{"compound": "SrAu2Al5 intermetallic", "space_group": "Immm", "system": "(101) face", "method": "r²SCAN", "surface formation energy [J m-2]": 1.01}
{"compound": "SrPtIn4 intermetallic", "space_group": "Cmcm", "method": "r²SCAN", "E_f [eV/atom]": -0.62}
{"compound": "Hg5Te4Se", "space_group": "R3m", "system": "Vac_Hg^{0}, Hg-rich", "method": "r²SCAN+rVV10", "formation enthalpy [eV]": 1.12}
{"compound": "MgGa2GeN4", "space_group": "I-42m", "method": "LDA", "calculated VBM–CBM gap [eV]": 2.35}
{"compound": "Ag16Cu8AuO4(PO4)7", "space_group": "P1", "method": "r²SCAN", "calculated VBM–CBM gap [eV]": 0.00}
{"compound": "CaTaO2N", "space_group": "Pmc21", "method": "derived from a search for surface states (r²SCAN)", "fraction of the bulk semilocal band gap retained at the surface [%]": 100}
{"compound": "Cs2Zn3S4 (cesium zinc sulfide)", "space_group": "Ibam", "method": "HSE06", "calculated VBM–CBM gap [eV]": 3.99}
{"compound": "Na2AgAlP2", "space_group": "Cmce", "method": "r²SCAN+rVV10", "hydrogenic donor ionization energy E_D [meV]": 13.8, "effective donor Bohr radius a_D [Å]": 38.4, "static dielectric constant for point-charge screening": 13.6}
{"compound": "CdZnSe2 (cadmium zinc selenide)", "space_group": "P-4m2", "method": "r²SCAN", "mass per unit volume [g/cm3]": 5.44, "decomposition energy (negative if stable) [meV atom⁻¹]": 15, "cohesive energy [eV/atom]": 2.69}
{"compound": "Sc3VO6", "space_group": "Ia-3", "method": "r²SCAN", "remark": "the magnetic order is undecided", "maximum magnetic moment on an individual atom [μB]": 1.53, "net magnetization [T]": 0.00, "FM stabilisation energy against the most favourable competing order [meV per magnetic atom]": 0.0}
{"compound": "gadolinium titanate pyrochlore", "method": "HSE06", "calculated minimum direct band gap [eV]": 4.49, "calculated band gap with SOC [eV]": 4.42, "expt.": "band gap = 3.5 eV (cubic pyrochlore)"}
{"compound": "AgZnGaTe3", "space_group": "Cm", "system": "(010) surface", "method": "the study of adsorption in HSE06 (starting from r²SCAN's structures)", "HSE06 adsorption energy of O [eV]": 1.71, "HSE06 adsorption energy of S [eV]": 0.53, "HSE06 adsorption energy difference ΔE_O* − ΔE_S* [eV]": 1.18}